Simulation summary

* O diffusion along the Σ11 (113)[1-10] symmetric tilt grain boundary in fcc Ir: DFT (r2SCAN) (remark: this method missed its lab check) segregation energy from its most stable site in bulk Ir (negative if bound) -0.61 eV